Calculated properties

Formula; Symmetry; System; Theory; Electron work function [eV]
Ta₄Nb₅(101̄0); P3̄m1; thickness t = 8.0 Å; r2SCAN; 3.85
Ti2Nb3N5; C2/m; (001) surface, 14.5 Å film; PBEsol; 3.31
Zr₂AlC(112̄0); R3̄m; thickness t = 9.9 Å; HSE06; 2.97
Pd₆Ga₈Al(101̄1); R3̄; thickness t = 11.7 Å; r2SCAN+SOC; 4.41
β-ditantalum nitride(101̄1); -; thickness t = 10.0 Å; HSE06; 3.53
TaNbCo(110); Fmmm; thickness t = 6.4 Å; SOGGA; 4.22
Y₂Ni₂Cu₃(100); C2/m; thickness t = 8.8 Å; r2SCAN; 3.04
Sc₂HfNiCu₂Al₃(010); Amm2; thickness t = 12.0 Å; r2SCAN; 3.58